Q: What does SOGGA give for the (010) surface of Cr₂O₃ (chromium(III) oxide) [Immm, no. 71] (thickness t = 3.9 Å) (remark: not the ground state)?
A: The calculated band gap is 0.34 eV.
When bulk Cr2O3 (R-3c) is measured, the band gap is 3.3 eV (mostly optical).

Task: estimate the HSE12+SOC result for a (100) film of SrMgAg (about 9 Å thick (on the ordered crystal's own axes), with Hg for the outermost Ag).
Answer: calculated band gap 0.00 eV

Task: estimate the PET-OMAD-S (machine-learned potential) result for the point defect Al_{Zn} (site 2 of 2) in Hf-Zn-Ga compound Hf₂Zn₃Ga [Fmmm, no. 69] (1 in every 18 substituted).
Answer: substitution energy -0.23 eV

Q: What does vdW-DF3-opt1 give for ordered Ba₀.₅Sr₀.₅Bi₂O₆ [C2/m, no. 12] (remark: doubtful: it includes the strain energy of another functional's geometry)?
A: The energy of mixing from SrBi2O6 and BaBi2O6 in the P-31m structure is 6.587 meV/atom.

Task: estimate the PBEsol result for the (101) surface of tin germanide (SnGe₂) [I4₁/amd, no. 141] (8.2 Å film with H-terminated surfaces).
Answer: electron affinity 4.16 eV

Task: estimate the SG4 result for the point defect Seᵢ (q = 0) in Y₈Si₃Te₃Se [R3̄m, no. 166] (30-atom supercell, elemental reference states) (remark: doubtful: it includes the strain energy of another functional's geometry).
Answer: defect formation energy -4.62 eV

Q: What does r2SCAN give for the point defect Ir_{Pd} in PdTe₂ (palladium ditelluride) [P3̄m1, no. 164] (doped with 25% iridium)?
A: The lattice constant a is 4.051 Å, the lattice constant c is 5.313 Å, the mean distance from the doped site to its 6 nearest neighbours is 2.659 Å and the change in volume per atom is 0.330 %.

Q: What does r2SCAN+D3(BJ) give for Y substituting for Sn in alpha-Sn [Fd-3m] (1 in 32) (remark: doubtful)?
A: The substitution energy is 0.80 eV.

Q: What does PBEsol give for the (010) surface of RbNa2Bi [Pmmn] (10.8 Å film)?
A: The calculated smallest direct gap is 0.182 eV.

Q: What does HSE06 give for the (100) surface of Y-Pd-Au compound Y₂Pd₂Au [P4/mbm, no. 127] (thickness t = 7.4 Å)?
A: The calculated band gap is 0.00 eV.

Task: estimate the HSE06 result for the point defect Ge_{P} in Zn₃PBrI₂ [Pm, no. 6] (1 in every 4 substituted) (remark: doubtful: it includes the strain energy of another functional's geometry).
Answer: substitution energy 2.33 eV

Task: estimate the PBEsol result for the Ca-Ag-Zn-Al compound Ca₂Ag₄Zn₃Al [P4̄m2, no. 115] (remark: doubtful: it relaxed to a cell whose proportions differ from the given one's by over 8%).
Answer: density of states within about 0.4 eV of the Fermi level 0.419 states/eV per atom

Q: What does rev-vdW-DF2 give for the (010) surface of Ta-Pd compound TaPd₂ [Immm, no. 71] (thickness t = 7.7 Å)?
A: The density of states within about 0.2 eV of the Fermi level is 0.816 states/eV per atom.

Q: What does EV93 give for a Zn₃Cd₃S₄Se₂(100) slab [C2, no. 5] (thickness t = 12.1 Å)?
A: The electron affinity is 3.43 eV.

Task: estimate the r2SCAN result for Re substituting for Ta in L12 TaRh3 [Pm-3m] (1 in 8).
Answer: density of states within about 0.4 eV of the Fermi level 0.578 states/eV per atom

Q: What does HSE06 give for BaAlNbO5 [C2/c]?
A: The calculated band gap is 4.58 eV.